We ran DFT-r2SCAN on IrRh₃Sn₄ (Pm) and found that its mean atoms-in-molecules (AIM) basin volume for Rh is 19.2 Å3, its mean atoms-in-molecules (AIM) basin volume for Ir is 21.9 Å3 and its mean atoms-in-molecules (AIM) basin volume for Sn is 18.0 Å3.
When CoMo₂Ni (Pmm2) is calculated with DFT-r2SCAN, the B0 is 238 GPa.